r²SCAN predicts that a neutral C antisite on the N site (C_N) (site 1 of 3) in Ta2V2CN3 (No. 156) (32-atom cell) has a mean outward relaxation of the nearest neighbours around the defect of 0.023 angstrom and a largest displacement of a host atom of 0.154 angstrom. r²SCAN predicts that a neutral Li vacancy (site 3 of 3) in Li7NbO6 (R3) (28-atom cell) has a mean outward relaxation of the nearest neighbours around the defect of 0.119 angstrom and a largest displacement of a host atom of 0.150 angstrom. r²SCAN predicts that the neutral Ga vacancy (V_Ga) (site 1 of 4) in Ga3As2Sb (No. 146) (24-atom cell) has a mean outward relaxation of the nearest neighbours around the defect of -0.316 angstrom and a largest displacement of a host atom of 0.468 angstrom. r²SCAN predicts that the neutral Zn vacancy (V_Zn) (site 1 of 2) in ordered Mg0.5Zn0.5O (No. 113) (32-atom cell) has a mean outward relaxation of the nearest neighbours around the defect of 0.334 angstrom and a largest displacement of a host atom of 0.366 angstrom. r²SCAN predicts that a neutral Ba vacancy (next to 2 Al and 10 Ga) in Ba2Ga3Al (Fmmm) (24-atom cell) has a mean outward relaxation of the nearest neighbours around the defect of 0.034 angstrom and a largest displacement of a host atom of 0.121 angstrom. r²SCAN predicts that the neutral Cu vacancy (V_Cu) in CaCu2Zn9 (No. 191) (36-atom cell) has a mean outward relaxation of the nearest neighbours around the defect of -0.070 angstrom and a largest displacement of a host atom of 0.142 angstrom. r²SCAN predicts that a neutral C antisite on the N site (C_N) (site 3 of 3) in Zr4VC2N3 (No. 44) (30-atom cell) has a mean outward relaxation of the nearest neighbours around the defect of -0.015 angstrom and a largest displacement of a host atom of 0.026 angstrom. r²SCAN predicts that a neutral As antisite on the In site (As_In) (site 3 of 5) in In5AlN5As (No. 156) (36-atom cell) has a mean outward relaxation of the nearest neighbours around the defect of -0.022 angstrom and a largest displacement of a host atom of 0.095 angstrom. r²SCAN predicts that the neutral Zn vacancy (V_Zn) in Sr2RhZn (No. 160) (28-atom cell) has a mean outward relaxation of the nearest neighbours around the defect of 0.058 angstrom and a largest displacement of a host atom of 0.134 angstrom. r²SCAN predicts that the neutral Ta vacancy (Vac_Ta) (next to 4 Ta and 12 V) in TiTa3V8 (No. 156) (36-atom cell) has a mean outward relaxation of the nearest neighbours around the defect of 0.049 angstrom and a largest displacement of a host atom of 0.083 angstrom. r²SCAN predicts that a neutral Au antisite on the Y site (Au_Y) (4-fold site) in Y5Rh2Au (No. 69) (32-atom cell) has a mean outward relaxation of the nearest neighbours around the defect of 0.060 angstrom and a largest displacement of a host atom of 0.235 angstrom. r²SCAN gives the neutral Ti vacancy (V_Ti) (site 1 of 2) in Ba3Ti4O9 (No. 166) (32-atom cell) a mean outward relaxation of the nearest neighbours around the defect of 0.149 angstrom and a largest displacement of a host atom of 0.374 angstrom.